DFT results

r2SCAN meta-GGA run on O vacancy decorated with 2 H atoms in the interfacial region of Al2O3 on Al0.25Ga0.75N(0001), 0.8 Å inside the a-Al2O3 layer, measured from interface 1 with the Ga-face (0001) of Al0.25Ga0.75N (remark: one site in one model; not checked against measurements) finished: binding energy (positive if bound) relative to 2 separate atoms of interstitial H 4.8 Å into the amorphous Al2O3 (Fermi level at the CBM of Al0.25Ga0.75N) = 0.70 eV